First-principles data

| Formula | Symmetry | Theory | Formation energy [eV per atom] |
|---|---|---|---|
| PtLi2F6 | Fm-3m | RPA@r²SCAN | -1.90 |